Computed values

LaAg2InO4 (P-3m1, No. 164) by rMS-RPBEl => calculated smallest direct gap 1.252 eV
monoclinic Sc2O3 by HSE => calculated smallest direct gap 5.542 eV [measured: Sc2O3 (Ia-3): band gap 5.9 eV (single crystal)]
Mg2Zn2SeTe3 (P-4m2) by HSE => calculated smallest direct gap 2.531 eV
Li2PbSe2 (P-3m1, No. 164) by HSE => calculated smallest direct gap 2.180 eV
Cu3Sc3SiSe8 (P-4, No. 81), (001) plane strained biaxially by -2.4% by r2SCANh => calculated smallest direct gap 2.375 eV
BaSn2O3 (C2/c, No. 15) by HSE => calculated smallest direct gap 2.280 eV
ZnSiN2 (I-42d), -1% biaxial strain in the (001) plane by HSE => calculated smallest direct gap 4.866 eV
BeCd3S2Se2 (R3m), -0.5% biaxial strain in the (10-10) plane by evGW0@r2SCAN => calculated smallest direct gap 2.016 eV